First-principles data

* ordered GaSb0.75As0.25 [C2, no. 5]: HSE06 calculated VBM–CBM gap 0.91 eV [expt.: GaSb0.75As0.25 (alloy, F-43m): band gap 0.68 eV (polycrystal, 300 K, optical)]
* Al2Co3O8 [R-3m, no. 166]: r2SCAN calculated VBM–CBM gap 0.00 eV
* silica [Ibam, no. 72]: HSE06 calculated VBM–CBM gap 7.62 eV [expt.: SiO2 (amorphous, fused silica): band gap 9.0 eV (298 K)]
* AlBeAsTe [Pca21, no. 29]: HSE06 calculated VBM–CBM gap 2.53 eV
* Co3NiCa4Si8O24 [P1, no. 1]: r2SCAN+U calculated VBM–CBM gap 3.66 eV
* MoAgO3 [Pm-3m, no. 221]: r2SCAN calculated VBM–CBM gap 0.00 eV
* PdNb2Se6 [C2/m, no. 12]: r2SCAN+rVV10 calculated VBM–CBM gap 0.00 eV
* Sr3Ca2As2Te2 [R-3m]: HSE06 calculated VBM–CBM gap 2.26 eV
* CsCl-type CoFe: OFR2 calculated VBM–CBM gap 0.00 eV [expt.: CoFe (phase not stated): band gap 0 eV (metallic, no gap)]
* InSnI3 [R-3]: HSE06+D3 calculated VBM–CBM gap 1.56 eV
* Er3O4I [P4/mmm, no. 123]: HSE06 (remark: 4f levels left out) calculated VBM–CBM gap 2.81 eV
* Mg11Al2O2(NH)2(CN2)9Cl2 [P-3m1, no. 164]: HSE06 calculated VBM–CBM gap 0.98 eV
* Ti3Al3Nd5O18 [C2/m, no. 12]: HSE06 (remark: 4f levels left out) calculated VBM–CBM gap 4.95 eV
* Ge5S6 [F-43m]: HSE06 calculated VBM–CBM gap 2.48 eV
* ScBeZnMgNaSe5 [Pm, no. 6]: HSEsol calculated VBM–CBM gap 1.88 eV
* InNHBr [Pmn21, no. 31]: HSE06+D3 calculated VBM–CBM gap 2.62 eV
* RuHf16Mg15N32 [P-4m2, no. 115]: r2SCANh calculated VBM–CBM gap 1.89 eV
* Ti2Sc2LiN5 [P-1, no. 2]: HSE06 calculated VBM–CBM gap 1.74 eV
* SnIn2HgP4 [I-42m, no. 121]: r2SCAN+rVV10 calculated VBM–CBM gap 0.51 eV
* V17S32 [P1, no. 1]: r2SCAN calculated VBM–CBM gap 0.00 eV
* Al2Ge5O13 [P-1, no. 2]: DD-RSH-CAM with spin-orbit coupling calculated VBM–CBM gap 6.11 eV
* Pt6PbSn [Fm-3m]: r2SCAN calculated VBM–CBM gap 0.00 eV
* Al4As2S3 [Cmc21, no. 36]: r2SCAN+rVV10 calculated VBM–CBM gap 3.20 eV
* NaGeTaO5 [C2/c, no. 15]: SCAN calculated VBM–CBM gap 3.97 eV